Computed values

With r2SCAN+rVV10, we obtain for a gain peak (mostly the antisymmetric stretch of H bonded to two Si) in the infrared difference spectrum (after less before, reacting groups only, field normal to the surface, 20 cm-1 line width) of the step SiH3* → SiH* + H2(g) (at two bonded surface atoms (Ge-SiH3 and Ge-H)) on otherwise H-passivated (110) surface of Si (1.3 nm² cell) (remark: not checked against measurements; this method's intensities are noisy on Si and Ge, and weak ones by twofold or more; the product may have lower forms) an integrated absorption intensity A gained per cell, as for one IR line of equal height of 63 km/mol.

With HSE06 ΔSCF on r2SCAN geometries, we obtain for an O atom (neighbours Zn at 1.85 Å (which has 4 O), Ga at 2.05 Å (6 O), In at 2.07 Å (6 O), Zn at 2.10 Å (6 O); H at 2.22 Å; 2.22 Å from the defect) at interstitial H (charge -1; as H on metal; nearest metals Ga at 1.5 Å, Zn at 2.5 Å, In at 2.6 Å, Zn at 2.9 Å and In at 3.3 Å) in non-crystalline InGaZnO₄ formed by cooling at 270 kelvin per picosecond (remark: not checked against measurements; a learned potential made the glass; usually not the lowest form at this charge; without the cell's charged background, about 0.2 eV higher per unit of positive charge) an oxygen 1s core-level binding energy minus its mean value in the film without defects of -0.56 eV.

Calculations on an O atom (bonded to 3 Ga; 3.84 Å from the defect) at an O vacancy (charge 0; the missing O was bonded to 3 Ga; nearest metals Ga at 1.5 Å, Ga at 1.6 Å, Ga at 2.5 Å, Ga at 3.3 Å and Ga at 3.3 Å) in Ga₂O₃ with an amorphous structure with LAK on r2SCAN geometries (remark: such values missed their lab check; a learned potential made the glass) yield a ¹⁷O quadrupolar coupling constant C_Q of 5.72 MHz.

Calculations on polar orthorhombic (Pca21) HfO2 with Ba on 9.38% of the cation sites and compensating vacancies on 4.69% of the O sites (stress-free, one quasi-random Hf29Ba3O61 cell) with r2SCAN+rVV10 (remark: a more distorted form of the stress-free polar phase is lower) yield an orientationally averaged static dielectric constant, clamped cell of 22.2, an ε_a at fixed strain (static, long axis) of 20.4, a κ along b (static, fixed strain) of 22.9 and a static dielectric constant parallel to the polarization axis c at constant strain of 23.3.

With ωB97X-D3(BJ), we obtain for gaseous PI2⁺ (singlet, cation of: phosphorus diiodide) a P–I interatomic distance (central atom to ligand) of 2.298 Å and an I–P–I interatomic angle of 106 degrees.

With rev-vdW-DF2, we obtain for an ordered monolayer of the phosphonic acid C8H19O3P (R-PO(OH)2 → RPO3H* + ½ H2, R = octyl) on bare Mo(110) (4.77 molecules per nm², 1 per cell) (remark: not checked against measurements) a reaction energy per molecule relative to the uncoated surface and gas-phase molecules (negative = favorable) of -3.43 eV, a reaction energy per unit area relative to the uncoated surface and gas-phase molecules (negative = favorable) of -16.3 eV/nm² and a Φ_bare of 4.83 eV.

Calculations on an O atom (bonded to 3 In and 1 Zn; 3.70 Å from the defect) at interstitial H (charge -1; as H on metal; nearest metals In at 2.0 Å, In at 2.0 Å, Zn at 2.4 Å, Zn at 2.8 Å and In at 3.6 Å) in amorphous In-Ga-Zn oxide (In:Ga:Zn = 5:1:3) with r²SCAN (remark: such values missed their lab check; a learned potential made the glass; usually not the lowest form at this charge; the sign means little, as η is near 1) yield a ¹⁷O quadrupolar coupling constant C_Q of -2.24 MHz and an asymmetry η_Q of the quadrupole coupling tensor of 0.95.

With rev-vdW-DF2 on r2SCAN+rVV10 geometries, we obtain for the reaction Si-F + H2O → Si-OH + HF of one molecule with one Si-F bond in fluorine-doped silicate glass (SiOF) with 7 at% F (Si₃₆F₈O₆₈ supercell) (at the bond with the lowest transition state found) (remark: barely checked against measurements; the glass is a bond-switching model; probably about 0.2 eV too low, to judge by coupled cluster on molecules) an energy barrier relative to the most stable pre-reaction complex at the bond of 0.34 eV.

With transition-state theory on HSE06-D3(BJ)//r2SCAN+rVV10, we obtain for the ligand transfer O* + COF2 → O-COF* + F*, which hands F to a top Hf atom (originally bonded to 5 O) on pristine amorphous HfO₂ surface (1.19 nm² cell) (remark: not checked against measurements; one patch of a glass that a learned potential made) a log10 of the rate constant (s⁻¹) from the adsorbed state at 150 °C of 11.2, a log10 of the rate constant (s⁻¹) from the adsorbed state at 250 °C of 11.4 and a log10 of the rate constant (s⁻¹) from the adsorbed state at 350 °C of 11.5.

Calculations on a short-circuited Pt(111)/HfO₂(111)/Pt(111) capacitor with the film in the ferroelectric Pca2_1 phase (6 cation planes thick, fcc Pt strained to fit the film, abrupt single-domain model, polarization counted from cubic fluorite) with LDA on r2SCAN+rVV10 geometries (remark: the same calculation in r2SCAN+rVV10 missed its lab check; an electrode reconstructed; includes any change in the interface's bonding) yield a Φ_n(P away from electrode) − Φ_n(P toward electrode) of -0.10 eV.

With r2SCAN-D4//ωB97X-D3(BJ), we obtain for the fragmentation of an isolated GeCl(OH) molecule into GeCl⁻ and OH upon electron attachment (remark: not checked against measurements) a thermodynamic threshold energy at 0 K of 2.99 eV.

Calculations on the band of the antisymmetric C-H stretch of CH2 bonded to two C (mixed with the antisymmetric C-H stretch of CH2 bonded to C and Si; one mode per cell) at the reacting site after the step O-H* + Si(nPr)Cl3 → O-Si(nPr)Cl2* + HCl on α-cristobalite SiO2(101) with 4.9 single silanols per nm² (1.6 nm² cell) with rev-vdW-DF2 (remark: the product may have lower forms) yield an average length of the stretching bonds of 1.105 Å.

With HSE06-D3//r2SCAN+rVV10, we obtain for NH3 adsorbed on AlN(0001), with NH2 on three in four of the top Al atoms and NH3 on the rest (coverage 1.00 per nm², intact) (remark: not checked against measurements; the slab has an unscreened polarization field) an E_slab+ads − E_slab − E_ads,free of -0.25 eV.

Calculations on CH₃N(ads) → CH₂N(ads) + H(ads) on the W(110) surface with rev-vdW-DF2 (remark: not checked against measurements) yield a reaction energy at infinite separation of the adsorbed species of -0.19 eV.

With rev-vdW-DF2, we obtain for SiBr₃I(a) → SiBr₂I(a) + Br(a) on the Si-terminated (112) face of the tetragonal polymorph of MoSi₂ (remark: this method missed its lab check; an adsorbate has partly split) an activation energy from the adsorbed reactant of 0.14 eV.

With RPBE ΔSCF on r2SCAN+rVV10 geometries, we obtain for an N atom (in N2; bonded to N) of reacted N2O (split into N2 (on Ru) and O (on Ru)) on Ru(0001) (clean surface) (coverage 0.99 per nm²) (remark: not checked against measurements; other products may be lower) a core-level N 1s binding-energy shift (relative to N bonded to N and O in gaseous N2O, after adding the adsorbate-free surface's work function) of -8.75 eV.

With r2SCAN+rVV10 on rescaled r2SCAN geometries, we obtain for neutral V_Ti in Ti₂CN in No. 141 (removed Ti referred to the pure element) (remark: not checked against measurements) a formation enthalpy of 5.76 eV.

With r2SCAN-D4//ωB97X-D3(BJ), we obtain for the gas-phase dissociative ionization e⁻ + WO2(NMe2) → WO(NMe2)⁺ + O + 2 e⁻ (remark: not checked against measurements; a ground state's spin is unsure) a thermodynamic threshold energy at 0 K of 14.82 eV.

With ωB97M-V/C-PCM//B3LYP-D4, we obtain for the wet-etch step in which aqueous H₂O₂ breaks the Ge-O bond of the GeO₂ cluster model Ge(OH)₂F-OGe(OH)₃ while keeping its own O-O bond (3 further explicit waters, etchant at 1 mol/L, associative path) (remark: this method missed its lab check) a Gibbs free energy of the reactant complex relative to the separated reactants at 25 °C of 21.7 kJ/mol, a ΔG at 25 °C from the separated reactants to the first transition state (Ge–O bond formation with hydrogen transfer) of 24.2 kJ/mol, a ΔG for forming the first intermediate, an adduct, from the separate reactants at 25 °C of 30.4 kJ/mol, a relative Gibbs energy of TS2 (hydrogen transfer, 25 °C, separated reactants as zero) of 31.8 kJ/mol, a Gibbs free energy change from the separated reactants to the second intermediate, an adduct, at 25 °C of 27.4 kJ/mol and a Gibbs free energy of TS3 (Ge-O bond cleavage) relative to the separated reactants at 25 °C of 34.3 kJ/mol.

Calculations on a pair of substitutional Al and Cl atoms on the Cu sublattice of copper in No. 225 (108-site supercell, 4.46 Å apart, on lattice sites 4.37 Å apart, sharing 2 host neighbours) with r²SCAN yield a change in relaxation volume upon pair formation of 0.0 Å3, a maximum displacement d_max of the host atoms of 0.10 Å, a Bader charge on Al of 1.77 e, a minimum Al-Cu distance of 2.52 Å, an off-centre shift of aluminum relative to its lattice site of 0.02 Å and a Bader charge on Cl of -0.61 e.

With ωB97M-V//ωB97X-D3(BJ), we obtain for gaseous BBr (name: boron monobromide) a B 2p character of the excess-electron orbital in the relaxed anion of 88 %, a Br 4p character of the excess-electron orbital in the relaxed anion of 8 % and a r_rms of the extra electron's orbital in the relaxed anion of 2.0 Å.

Calculations on Co_Ge in zinc-blende GeSi in No. 216 (ordered model, charge -1, no free-carrier scattering, 1e20 defects/cm³) with r2SCAN + T-matrix and Boltzmann transport (remark: this method missed its lab check on dopants that give free carriers; rough, as its electronic state depends on the k-points; the real, disordered material conducts heat much less well; rough, as its distortion may be an artifact of one k-point) yield a mean inverse phonon lifetime at 0.5 THz from defect-induced force-constant changes alone of 0.15 ns⁻¹, a mean inverse phonon lifetime at 1 THz from defect-induced force-constant changes alone of 3.4 ns⁻¹, a mean inverse phonon lifetime at 1.5 THz from defect-induced force-constant changes alone of 38 ns⁻¹, a mean inverse phonon lifetime at 2 THz from defect-induced force-constant changes alone of 200 ns⁻¹, a mean inverse phonon lifetime at 3 THz from defect-induced force-constant changes alone of 64 ns⁻¹ and a mean inverse phonon lifetime at 4 THz from defect-induced force-constant changes alone of 61 ns⁻¹.

With HSE06-D3(BJ)//r2SCAN+rVV10, we obtain for the reaction [C2H5O]* + Ru(EtCp)2 → EtCp* + [C2H5O]Ru(EtCp) (Ru(EtCp)2 = bis(ethylcyclopentadienyl)ruthenium) at a full inhibitor layer of ethanol (bound by EtOH + OH* → C2H5O* + H2O; 4.5 per nm²), less one molecule per cell, on hydroxylated monoclinic ZrO2(-111), with 4.5 bridging OH per nm² (1.33 nm² cell) (remark: not checked against measurements; the separated products may be too high) an energy of the separated products relative to the separated reactants of 3.00 eV.

With RPBE, we obtain for epitaxial Cu strained to the in-plane lattice of Ag(110) (remark: the same calculation in r2SCAN+rVV10 missed its lab check on wetting; two layers have merged into one denser, buckled layer) a formation energy per atom of monolayer 2 relative to the unstrained bulk metal of 0.28 eV and a formation energy per atom of monolayer 3 relative to the unstrained bulk metal of -0.01 eV.